First-principles data

NiSrH3 [P6_3/mmc], (10-12) facet, non-spin-polarized by r2SCAN -> surface energy 0.80 J/m2
CuCo3Fe8 [P4/mmm], (1 1 3) facet by r2SCAN -> surface energy 2.47 J/m2